formula & space group & system & method & average volume per atom [Å³ per atom] \\
\hline
FeNi2Te4 & C2/m & +3% biaxial strain in the (001) plane & r2SCAN meta-GGA & 20.7 \\
Mo$_{2}$CSi & Pmn2$_{1}$, #31 & - & MACE-MPA-0 (machine-learned potential) & 12.6 \\